formula; space group; method; remark; formation enthalpy [eV atom⁻¹]
Hf3Mo2Pd; Cmmm; TM; doubtful: it includes the strain energy of another functional's geometry; -0.3
Ba3YHf2O9; #164; MACE-MPA-0 (machine-learned potential); -; -3.3